First-principles data

r2SCAN+U gives aluminum vanadium fluoride (AlV2F9) (space group P-3m1, No. 164) a magnetization M of 0.0 μB/atom.
r2SCAN meta-GGA gives intermetallic HfFeZn2 (space group Cmcm, No. 63) a DOS at the Fermi level of 0.60 per eV per atom.